DFT results

Compound & System & Functional & Isotropic hyperfine coupling constant for ⁹Be [MHz] & Axial component b of the beryllium-9 hyperfine tensor (A∥ = A_iso + 2b) [MHz] & e²qQ/h (⁹Be) [MHz] & Atomic spin population (Voronoi partitioning) [electrons] \\
\hline
h-boron nitride & N(B)–Be(B) center, at the measured lattice, charge 0, spin 1/2, about Cs symmetry, nucleus: Be with 3 N at 1.53 to 1.59 Å, part of the defect, 2.55 Å from the atom with the most spin & DD-PBE0 on HSE06 geometries & 1.11 & -0.51 & 2.33 & 0.010 \\